First-principles data

o-hafnium dioxide (Pca2_1), tantalum replacing hafnium, net magnetization 0 μB (q = -3), 1 μB (q = -4) by HSE06 (remark: such energies were too low in their lab check) → vertical optical transition energy for electron ionization at q = -4 1.77 eV, E_em^vert (h⁺ capture, initial q = -4) 4.31 eV